{"formula": "rutile TiO2", "sg": "P42/mnm", "case": "Os on Ti's site, net spin 1 μB at charge -1 and 0 μB at charge -2", "xc": "DD-r2SCAN", "remark": "the spin is unsure; depends on the cell's size; such values missed their lab check", "relaxation energy in charge state -1, from the equilibrium geometry of charge state -2 [eV]": 0.47, "Huang-Rhys parameter for charge state -1, from the relaxed geometry of charge state -2": 16, "ħΩ (charge -1, -1/-2 configuration coordinate) [meV]": 16, "relaxation energy in charge state -2, from the equilibrium geometry of charge state -1 [eV]": 0.44, "Huang-Rhys parameter for charge state -2, from the relaxed geometry of charge state -1": 14, "ħΩ (charge -2, -1/-2 configuration coordinate) [meV]": 17}
{"formula": "cubic Sc2O3", "case": "substitutional Al impurity at the Sc site (Al_Sc), on the Sc site with 6 O neighbours at a mean 2.12 Å, net spin 1 μB at charge +1 and 0 μB at charge 0, in a metastable form at charge +1", "xc": "HSE06 hybrid DFT", "remark": "from an extrapolated curve; such values missed their lab check", "relaxation energy in charge state +1, from the equilibrium geometry of charge state 0 [eV]": 1.09, "Huang-Rhys parameter for charge state +1, from the relaxed geometry of charge state 0": 23}
{"formula": "diamond cubic Si", "sg": "Fd-3m", "case": "Au on Si's site next to interstitial C, net spin 1 μB at charge 0 and 0 μB at charge -1", "xc": "HISS", "remark": "the spin is unsure; the same atoms are lower as another defect; may be a broken-symmetry spin state; such values missed their lab check", "relaxation energy in charge state 0, from the equilibrium geometry of charge state -1 [eV]": 0.11, "Huang-Rhys parameter for charge state 0, from the relaxed geometry of charge state -1": 5.0, "ħΩ (charge 0, 0/-1 configuration coordinate) [meV]": 22, "relaxation energy in charge state -1, from the equilibrium geometry of charge state 0 [eV]": 0.11, "Huang-Rhys parameter for charge state -1, from the relaxed geometry of charge state 0": 5.0, "ħΩ (charge -1, 0/-1 configuration coordinate) [meV]": 23}
{"formula": "monoclinic ZrO2", "case": "substitutional Y impurity at the Zr site (Y_Zr), net spin 2 μB at charge +1 and 1 μB at charge 0, in a metastable form at charge 0", "xc": "DD-r2SCAN", "remark": "the same atoms are lower as another defect; from an extrapolated curve; such values missed their lab check", "relaxation energy in charge state +1, from the equilibrium geometry of charge state 0 [eV]": 1.07, "Huang-Rhys parameter for charge state +1, from the relaxed geometry of charge state 0": 32}
{"formula": "wurtzite GaN", "case": "vacancy–P defect pair (Va_N–P_N), net spin 1 μB at charge 0 and 0 μB at charge -1", "xc": "HISS", "remark": "such values missed their lab check", "relaxation energy in charge state 0, from the equilibrium geometry of charge state -1 [eV]": 0.79, "Huang-Rhys parameter for charge state 0, from the relaxed geometry of charge state -1": 26, "ħΩ (charge 0, 0/-1 configuration coordinate) [meV]": 26, "relaxation energy in charge state -1, from the equilibrium geometry of charge state 0 [eV]": 0.80, "Huang-Rhys parameter for charge state -1, from the relaxed geometry of charge state 0": 24, "ħΩ (charge -1, 0/-1 configuration coordinate) [meV]": 29}
{"formula": "C", "sg": "Fd-3m", "case": "Na on C's site, net spin 0 μB at charge +1 and 1 μB at charge 0, in a metastable form at charge 0", "xc": "HISS", "remark": "the spin is unsure; may be a broken-symmetry spin state; such values missed their lab check", "relaxation energy in charge state +1, from the equilibrium geometry of charge state 0 [eV]": 0.33, "Huang-Rhys parameter for charge state +1, from the relaxed geometry of charge state 0": 9.6, "ħΩ (charge +1, +1/0 configuration coordinate) [meV]": 34, "relaxation energy in charge state 0, from the equilibrium geometry of charge state +1 [eV]": 0.24, "Huang-Rhys parameter for charge state 0, from the relaxed geometry of charge state +1": 6.9, "ħΩ (charge 0, +1/0 configuration coordinate) [meV]": 35}
{"formula": "alpha-Al2O3", "sg": "R-3c", "case": "Y on Al's site next to a vacancy of O, net spin 1 μB at charge -1 and 0 μB at charge -2", "xc": "r2SCAN meta-GGA", "remark": "the spin is unsure; a lower electronic state was found; such values missed their lab check", "relaxation energy in charge state -1, from the equilibrium geometry of charge state -2 [eV]": 1.18, "Huang-Rhys parameter for charge state -1, from the relaxed geometry of charge state -2": 19, "ħΩ (charge -1, -1/-2 configuration coordinate) [meV]": 52, "relaxation energy in charge state -2, from the equilibrium geometry of charge state -1 [eV]": 1.10, "Huang-Rhys parameter for charge state -2, from the relaxed geometry of charge state -1": 17, "ħΩ (charge -2, -1/-2 configuration coordinate) [meV]": 52}
{"formula": "baddeleyite-type HfO2", "case": "Sn–C defect pair (Sn_Hf–C_O), on the O site with 3 Hf neighbours at a mean 2.08 Å, net spin 1 μB at charge +1 and 2 μB at charge 0", "xc": "HSE06 hybrid DFT", "remark": "one charge is never the lowest (negative U); the spin is unsure; from an extrapolated curve; such values missed their lab check", "relaxation energy in charge state 0, from the equilibrium geometry of charge state +1 [eV]": 4.18}
{"formula": "tetragonal rutile SnO2", "case": "substitutional Mg impurity at the Sn site (Mg_Sn), net spin 2 μB at charge 0 and 1 μB at charge -1", "xc": "r2SCAN meta-GGA", "remark": "the spin is unsure; a lower electronic state was found; depends on the cell's size; such values missed their lab check", "relaxation energy in charge state 0, from the equilibrium geometry of charge state -1 [eV]": 0.31, "Huang-Rhys parameter for charge state 0, from the relaxed geometry of charge state -1": 5.0, "ħΩ (charge 0, 0/-1 configuration coordinate) [meV]": 22, "relaxation energy in charge state -1, from the equilibrium geometry of charge state 0 [eV]": 0.33, "Huang-Rhys parameter for charge state -1, from the relaxed geometry of charge state 0": 5.3, "ħΩ (charge -1, 0/-1 configuration coordinate) [meV]": 28}
{"formula": "wurtzite ZnO", "sg": "P63mc", "case": "In on Zn's site next to a vacancy of O, net spin 0 μB at charge +3 and 1 μB at charge +2, in a metastable form at charge +2", "xc": "DD-r2SCAN", "remark": "one charge is never the lowest (negative U); the pair isn't bound at some charges; from an extrapolated curve; such values missed their lab check", "relaxation energy in charge state +2, from the equilibrium geometry of charge state +3 [eV]": 1.31}
{"formula": "wurtzite AlN", "sg": "P63mc", "case": "vacancy of Al next to a vacancy of N, net spin 0 μB at charge 0 and 1 μB at charge -1", "xc": "HSE06 hybrid DFT", "remark": "a lower electronic state was found; such values missed their lab check", "relaxation energy in charge state 0, from the equilibrium geometry of charge state -1 [eV]": 1.22, "Huang-Rhys parameter for charge state 0, from the relaxed geometry of charge state -1": 35, "ħΩ (charge 0, 0/-1 configuration coordinate) [meV]": 31, "relaxation energy in charge state -1, from the equilibrium geometry of charge state 0 [eV]": 1.44, "Huang-Rhys parameter for charge state -1, from the relaxed geometry of charge state 0": 37, "ħΩ (charge -1, 0/-1 configuration coordinate) [meV]": 35}
{"formula": "HfZrO4", "sg": "Pc", "case": "H–Sc defect pair (H_i–Sc_Hf), net spin 0 μB at charge 0 and 1 μB at charge -1", "xc": "HSE06 hybrid DFT", "remark": "one charge is never the lowest (negative U); from an extrapolated curve; such values missed their lab check", "relaxation energy in charge state -1, from the equilibrium geometry of charge state 0 [eV]": 0.82, "Huang-Rhys parameter for charge state -1, from the relaxed geometry of charge state 0": 17}
{"formula": "zinc-blende GaAs", "case": "native As interstitial (As_i), net spin 0 μB at charge +1 and 1 μB at charge 0, in a metastable form at charge +1", "xc": "DD-r2SCAN", "remark": "such values missed their lab check", "relaxation energy in charge state +1, from the equilibrium geometry of charge state 0 [eV]": 0.18, "Huang-Rhys parameter for charge state +1, from the relaxed geometry of charge state 0": 18, "ħΩ (charge +1, +1/0 configuration coordinate) [meV]": 10, "relaxation energy in charge state 0, from the equilibrium geometry of charge state +1 [eV]": 0.17, "Huang-Rhys parameter for charge state 0, from the relaxed geometry of charge state +1": 16, "ħΩ (charge 0, +1/0 configuration coordinate) [meV]": 10}
{"formula": "alpha-quartz SiO2", "sg": "P3221", "case": "S on O's site next to Sn on Si's site, net spin 0 μB at charge +2 and 1 μB at charge +1, in a metastable form at charge +2", "xc": "r2SCAN meta-GGA", "remark": "it has rearranged away from the named sites; one charge is never the lowest (negative U); one charge would lose its carrier to a band; such values missed their lab check", "relaxation energy in charge state +1, from the equilibrium geometry of charge state +2 [eV]": 3.30}
{"formula": "β-Si3N4", "case": "O–O defect pair (O_i–O_i), net spin 1 μB at charge -1 and 0 μB at charge -2", "xc": "DD-r2SCAN", "remark": "such values missed their lab check", "relaxation energy in charge state -1, from the equilibrium geometry of charge state -2 [eV]": 1.68, "Huang-Rhys parameter for charge state -1, from the relaxed geometry of charge state -2": 39, "ħΩ (charge -1, -1/-2 configuration coordinate) [meV]": 39, "relaxation energy in charge state -2, from the equilibrium geometry of charge state -1 [eV]": 1.57, "Huang-Rhys parameter for charge state -2, from the relaxed geometry of charge state -1": 34, "ħΩ (charge -2, -1/-2 configuration coordinate) [meV]": 42}
{"formula": "β-Ga2O3", "case": "H–C defect pair (H_i–C_O), on the O site with 3 Ga neighbours at a mean 1.91 Å, net spin 1 μB at charge +2 and 0 μB at charge +1, in a metastable form at charge +1", "xc": "HSE06 hybrid DFT", "remark": "it has rearranged away from the named sites; one charge is never the lowest (negative U); such values missed their lab check", "relaxation energy in charge state +2, from the equilibrium geometry of charge state +1 [eV]": 1.49, "Huang-Rhys parameter for charge state +2, from the relaxed geometry of charge state +1": 34, "ħΩ (charge +2, +2/+1 configuration coordinate) [meV]": 39, "relaxation energy in charge state +1, from the equilibrium geometry of charge state +2 [eV]": 1.93, "Huang-Rhys parameter for charge state +1, from the relaxed geometry of charge state +2": 39, "ħΩ (charge +1, +2/+1 configuration coordinate) [meV]": 47}
{"formula": "4H-SiC", "case": "C–P defect pair (C_i–P_C), on the hexagonal site of C, net spin 0 μB at charge +3 and 1 μB at charge +2, in a metastable form at charge +2", "xc": "r2SCAN meta-GGA", "remark": "it has rearranged away from the named sites; the pair isn't bound at some charges; such values missed their lab check", "relaxation energy in charge state +3, from the equilibrium geometry of charge state +2 [eV]": 0.81, "Huang-Rhys parameter for charge state +3, from the relaxed geometry of charge state +2": 14, "ħΩ (charge +3, +3/+2 configuration coordinate) [meV]": 54, "relaxation energy in charge state +2, from the equilibrium geometry of charge state +3 [eV]": 0.56, "Huang-Rhys parameter for charge state +2, from the relaxed geometry of charge state +3": 10, "ħΩ (charge +2, +3/+2 configuration coordinate) [meV]": 49}
{"formula": "InGaZnO4", "sg": "P2/m", "case": "vacancy–Zn defect pair (Va_Ga–Zn_Ga), with its cations ordered, net spin 0 μB at charge -2 and 1 μB at charge -3, in a metastable form at charge -2", "xc": "DD-r2SCAN", "remark": "one charge is never the lowest (negative U); may be a broken-symmetry spin state; the pair isn't bound at some charges; such values missed their lab check", "relaxation energy in charge state -2, from the equilibrium geometry of charge state -3 [eV]": 1.04, "Huang-Rhys parameter for charge state -2, from the relaxed geometry of charge state -3": 38, "ħΩ (charge -2, -2/-3 configuration coordinate) [meV]": 23, "relaxation energy in charge state -3, from the equilibrium geometry of charge state -2 [eV]": 1.38, "Huang-Rhys parameter for charge state -3, from the relaxed geometry of charge state -2": 53, "ħΩ (charge -3, -2/-3 configuration coordinate) [meV]": 23}
{"formula": "zinc-blende InP", "sg": "F-43m", "case": "Rh on In's site, net spin 2 μB at charge 0 and 3 μB at charge -1", "xc": "HISS", "remark": "the spin is unsure; such values missed their lab check", "relaxation energy in charge state 0, from the equilibrium geometry of charge state -1 [eV]": 0.23, "Huang-Rhys parameter for charge state 0, from the relaxed geometry of charge state -1": 13, "ħΩ (charge 0, 0/-1 configuration coordinate) [meV]": 17, "relaxation energy in charge state -1, from the equilibrium geometry of charge state 0 [eV]": 0.24, "Huang-Rhys parameter for charge state -1, from the relaxed geometry of charge state 0": 13, "ħΩ (charge -1, 0/-1 configuration coordinate) [meV]": 17}
{"formula": "cubic BAs", "sg": "F-43m", "case": "substitutional Fe impurity at the B site (Fe_B), net spin 5 μB at charge 0 and 4 μB at charge -1", "xc": "r2SCAN meta-GGA", "remark": "the spin is unsure; such values missed their lab check", "relaxation energy in charge state 0, from the equilibrium geometry of charge state -1 [eV]": 0.05, "Huang-Rhys parameter for charge state 0, from the relaxed geometry of charge state -1": 1.6, "ħΩ (charge 0, 0/-1 configuration coordinate) [meV]": 32, "relaxation energy in charge state -1, from the equilibrium geometry of charge state 0 [eV]": 0.05, "Huang-Rhys parameter for charge state -1, from the relaxed geometry of charge state 0": 1.6, "ħΩ (charge -1, 0/-1 configuration coordinate) [meV]": 33}
{"formula": "bixbyite In2O3", "sg": "Ia-3", "case": "substitutional Te impurity at the O site (Te_O), net spin 0 μB at charge +4 and 1 μB at charge +3", "xc": "DD-r2SCAN", "remark": "it has rearranged away from the named sites; one charge is never the lowest (negative U); from an extrapolated curve; such values missed their lab check", "relaxation energy in charge state +3, from the equilibrium geometry of charge state +4 [eV]": 1.19, "Huang-Rhys parameter for charge state +3, from the relaxed geometry of charge state +4": 47}
{"formula": "rock-salt MgO", "case": "substitutional Fe impurity at the Mg site (Fe_Mg), net spin 4 μB at charge +2 and 5 μB at charge +1", "xc": "DD-r2SCAN", "remark": "from an extrapolated curve; such values missed their lab check", "relaxation energy in charge state +2, from the equilibrium geometry of charge state +1 [eV]": 1.20, "Huang-Rhys parameter for charge state +2, from the relaxed geometry of charge state +1": 18}
{"formula": "zinc-blende SiGe", "sg": "F-43m", "case": "H–vacancy defect pair (H_i–Va_Ge), an ordered alloy, net spin 0 μB at charge -1 and 1 μB at charge -2", "xc": "r2SCAN meta-GGA", "remark": "the same atoms are lower as another defect; the spin is unsure; such values missed their lab check", "relaxation energy in charge state -1, from the equilibrium geometry of charge state -2 [eV]": 0.15, "Huang-Rhys parameter for charge state -1, from the relaxed geometry of charge state -2": 11, "ħΩ (charge -1, -1/-2 configuration coordinate) [meV]": 13, "relaxation energy in charge state -2, from the equilibrium geometry of charge state -1 [eV]": 0.12, "Huang-Rhys parameter for charge state -2, from the relaxed geometry of charge state -1": 11, "ħΩ (charge -2, -1/-2 configuration coordinate) [meV]": 11}
{"formula": "zinc-blende GaP", "sg": "F-43m", "case": "substitutional Sb impurity at the Ga site (Sb_Ga), net spin 0 μB at charge 0 and 1 μB at charge -1", "xc": "HISS", "remark": "from an extrapolated curve; such values missed their lab check", "relaxation energy in charge state -1, from the equilibrium geometry of charge state 0 [eV]": 0.36, "Huang-Rhys parameter for charge state -1, from the relaxed geometry of charge state 0": 37}